At the HSE06 on r²SCAN geometries level, an O atom (bonded to 1 Ga and 2 Zn; 3.95 Å from the defect) at an O vacancy holding one H (charge +1; as H on metal; the missing O was bonded to 1 Ga and 3 Zn; nearest metals Ga at 1.7 Å, Zn at 2.0 Å, Zn at 2.1 Å, Zn at 2.6 Å and Zn at 3.4 Å) in amorphous In-Ga-Zn oxide (In:Ga:Zn = 1:3:6) (remark: such values missed their lab check; a learned potential made the glass) shows a ¹⁷O quadrupolar coupling constant C_Q of 5.50 MHz. According to HSE06, a regular Si-Si bond with added F near the interface of SiO₂ on Si₀.₇₅Ge₀.₂₅(001) strained to Si (d_int = 1.6 Å (in Si₀.₇₅Ge₀.₂₅, from interface #1)) (remark: one site in one model; its depth differs with its charge) has a net spin moment, q = -1 of 0.00 Bohr magnetons, a d_min of the F atom (bond to Si, q = -1) of 1.678 Å and a Q(F) from IAO analysis, charge state -1 of -0.58 e. At the BEEF-vdW on rev-vdW-DF2 geometries level, an ordered monolayer of the phosphonic acid C12H24F3O3P (R-PO(OH)2 → RPO3H* + H*, R = 12,12,12-trifluorododecyl, H* on a surface anion) on clean AlN(10-10) (Γ = 2.59 molecules nm⁻², 2/cell) (remark: not checked against measurements; protons moved, so the layer isn't quite the equation's product) shows a ΔE_rxn per molecule (vs uncoated surface + gas, negative if favourable) of -6.96 eV. At the r²SCAN level, an O atom (bonded to 1 In, 1 Ga and 1 Zn; 2.69 Å from the defect) at an O vacancy with one H 2.2 Å away (charge -1; as H on metal; the missing O was bonded to 1 Ga and 2 Zn; the metals nearest to the vacant site are In at 1.6 Å, In at 1.8 Å, Ga at 2.5 Å, Zn at 2.6 Å and Zn at 3.2 Å) in amorphous indium gallium zinc oxide with an atomic ratio of In:Ga:Zn = 2:1:3 (remark: such values missed their lab check; a learned potential made the glass; the structure isn't a minimum in HSE06; metals trap two of the electrons, and in HSE06 such forms are almost never as stable as charge +1; includes a lasting rearrangement of the glass) shows a ¹⁷O quadrupolar coupling constant C_Q of 3.65 MHz and an EFG asymmetry parameter η of 0.26. According to LAK on r²SCAN geometries, an O atom (bonded to 2 In and 1 Ga; 2.44 Å from the defect) at an O vacancy holding one H (charge -1; as H on metal; the missing O was bonded to 2 In, 1 Ga and 1 Zn; nearest metals In at 1.7 Å, Zn at 2.2 Å, Ga at 2.3 Å, In at 3.1 Å and Ga at 3.4 Å) in amorphous indium gallium zinc oxide with an atomic ratio of In:Ga:Zn = 2:3:1 (remark: such values missed their lab check; a learned potential made the glass; it may ionize in a larger cell; metals trap two of the electrons, and in HSE06 such forms are almost never as stable as charge +1) has a ¹⁷O quadrupolar coupling constant C_Q of 5.11 MHz. At the r²SCAN level, the (N_P + Mg_In) complex in cubic indium phosphide (F-43m) (charge -1, C3v symmetry, local vibrational mode: the highest of 4, mainly a stretch of Mg-N) shows a KE(defect N)/KE(mode) of 0.83, a KE(defect Mg)/KE(mode) of 0.15 and a tilt of the defect N atom's oscillation direction away from ⟨111⟩ of 2 degrees. According to r²SCAN + Kubo-Greenwood on PBEsol geometries, chemical (antisite) disorder in orthorhombic Al₂Ti intermetallic (Cmmm) (LRO parameter S = -0.01 (S = 1 ordered, S = 0 random), ferromagnetic starting moments, static lattice, direction-averaged) (remark: not checked against measurements; this functional tends to overestimate metals' moments; relaxed without spin) has a ρ0↑ (↑ = spin parallel to the starting moments) of 330 micro-ohm cm and a spin-down residual resistivity (spin antiparallel to the initial moments) of 290 micro-ohm cm. According to DD-PBE0 on HSE06 geometries, the point defect Co_Si in 3C-silicon carbide (3C polytype, charge -1, spin 2, about D2d symmetry, nucleus: Co with 4 C at 1.99 Å, part of the defect and with the most spin) (remark: not checked against measurements) has a ⁵⁹Co nuclear quadrupole coupling constant of 182 MHz.